Calculated properties

the oxidation of the Si–Ge bond in the SiGe cluster model SiH3-GeH3 by HO2⁻ in water (with 3 extra water molecules treated explicitly, 1 mol L⁻¹ etchant, oxidation via a multistep mechanism) was studied in PBE0-D3(BJ)/SMD//B3LYP-D4 (remark: this method missed its lab check; the change with temperature is unreliable; ωB97M-V's barriers for Ge and SiGe are far above those from measured etch rates), where its log10 of the Eyring rate constant per bond (s⁻¹) at 80 °C and 1 M etchant equals 5.4.